Computed values

At the HSE06 level, the (11-20) surface of KAlSiO4 [P31c] (ending in O over KAlSiO, from the bulk band edges) shows an electron affinity of 2.5 eV.
At the r2SCAN+rVV10 with HSE06 band edges level, Li(i) in anti-La2O3-type Mg3Sb2 shows an E(+/0) - E_VBM of 0.62 eV and an E_CBM - E(+/0) of 0.00 eV.
At the r2SCAN with HSE06 band edges level, Ge on N's site in BeGeN2 [Pna21] (site 4a at 0.09 0.63 0.39) (remark: further charges may be stable) shows a zero-phonon line (ZPL) for hole capture at q = -1 of 3.08 eV, a relaxation energy for hole capture in charge state -1 of 0.62 eV, a mean energy of the phonons coupled to hole capture by a centre of charge -1 of 93 meV, a lower bound on the Huang–Rhys factor S for hole capture in charge state -1 of 6.6, a classical nonradiative hole-trapping barrier (defect charge -1 before capture) of 2.46 eV and an emission peak energy for radiative hole capture in charge state -1 of 2.46 eV.
According to r2SCAN+rVV10 with HSE06 band edges, Se(i) in Ga2 Se2 Te1 [I41md, no. 109] (at the defect's most favorable μ limit) (remark: further charges may be stable) has an energy of defect formation with the Fermi level at the gap centre of 1.04 eV.